DFT results

According to LDA, V2MoS4Se2 [P-6m2] (in the W2MoS4Se2 lattice) has a net magnetic moment μ of 0.1 μB/atom. At the rVV10 level, C16H15 [P-1] (under 0.5 GPa pressure) shows a lowest Γ-point phonon frequency excluding acoustic modes (imaginary reported as negative) of 57.16 cm^-1.